DFT results

formula & symmetry & case & method & remark & result \\
\hline
hexagonal silicon carbide & No. 186 & C-site Cl at the C-core Frank partial dislocation of vacancy character, 4H polytype, b = 1/4[0001], line direction ⟨11-20⟩, fault plane (0001), lowest-energy core found, one defect every 12.3 Å along the line & HSE06 on r2SCAN geometries & the same calculation in r2SCAN missed its lab check in Si & binding energy to the dislocation (positive if they attract, Fermi level at mid-gap, charge 0 at the core and +3 in the bulk) 3.12 eV; binding energy to the dislocation (positive if they attract, charge +1) 3.69 eV; binding energy to the dislocation (positive if they attract, charge 0) 5.01 eV \\
cubic indium phosphide & No. 216 & P-site Si impurity at the Lomer edge dislocation with In core, Burgers vector 1/2⟨110⟩, line along ⟨110⟩, glide plane (001), core structure: 5/7 ring, one defect per 16.7 Å of line & HSE06 on r2SCAN geometries & the same calculation in r2SCAN missed its lab check in Si; the core shifts or is rebuilt, so it depends on the defects' spacing; includes the potential of a charged line, which depends on the cell; the crystal between the cell's cores is strongly sheared & binding energy to the dislocation (positive if they attract, Fermi level 0.59 eV above the valence band) 0.92 eV; binding energy to the dislocation (positive if they attract, Fermi level 0.91 eV above the valence band) 0.56 eV \\